formula  system  theory  intra-adsorbate C–H bond length [Å]  intra-adsorbate C–Si bond length [Å]  longest silicon-hydrogen bond length in the adsorbate [Å]
SiH₃CH₃ on amidinate-precovered (1.3 iPr-amd nm⁻²) Si-terminated CoSi₂(111)  1.49 nm² cell, iPr-amd: N,N'-diisopropylacetamidinate  rev-vdW-DF2  1.10  1.88  1.50